[non-SCC DFTB (tight binding)] cubic silicon nitride: energy relative to the P63/m structure = 727.2 meV/atom